Simulation summary

compound, symmetry, theory, remark, result
RhPt₃, Pmmm, PET-OMAD-S (machine-learned potential), -, formation enthalpy 0.0 eV per atom
Ta3CrMo2Co3Pt3, P-1, DFT-r2SCAN, doubtful, Hill-averaged Poisson ratio 0.298; polycrystalline longitudinal sound velocity 4.778 km s⁻¹; polycrystalline transverse sound velocity 2.564 km s⁻¹; elastic Debye temperature θD 348.9 K